With HSE06, we obtain for LiScI$_4$ (C2/m, monoclinic) a calculated electronic band gap of 2.54 eV.
With r²SCAN, we obtain for CaNi$_4$Sn$_{12}$ (Im$\bar{3}$, cubic) (remark: metallic, and in good metals electrons carry most of the heat) a bulk modulus divided by modulus of rigidity of 3.53, a longitudinal elastic wave velocity (v$_l$) of 3.80 km/s, a transverse sound velocity of 1.72 km/s, an average sound velocity of 1.94 km/s, a characteristic Debye temperature Θ of 204 K and a minimum lattice contribution to the thermal conductivity of 0.50 W/m·K.
With r²SCAN, we obtain for HfTaV$_2$Ge$_2$ (P4mm, tetragonal) an electronic DOS at the Fermi energy of 0.40 per eV per atom.
With r2SCAN+rVV10, we obtain for CsCeTiS$_4$ (P2$_1$/m, monoclinic) an electron effective mass along b of 23 m0 and an a-axis electron effective mass of 24 m0.